Simulation summary

| formula | space group | theory | result |
|---|---|---|---|
| PaCsTe2 | No. 166 | r2SCAN+rVV10 | calculated band gap 0.0 eV |
| CrPbIO6 | No. 149 | r2SCAN shifted to the HSE06 gap | absorption threshold for vertical transitions at α = 1 μm⁻¹ 3.42 eV; calculated offset of the absorption onset above the band gap 0.07 eV; absorption threshold for vertical transitions at α = 10 μm⁻¹ 3.57 eV; coefficient of direct absorption for 589 nm light 0.00 per μm; ideal solar cell efficiency for a 0.5 μm thick absorber with direct absorption only 1.6 % |